Simulation summary

sinoite (disilicon dinitride oxide), Sb interstitial migration, path: the lowest for long-range travel along one line, charge -1 by r2SCAN meta-GGA (remark: a rival form or path lies close; it may have changed its form; not checked against measurements) => migration barrier at -2% biaxial strain in the (001) plane 0.969 eV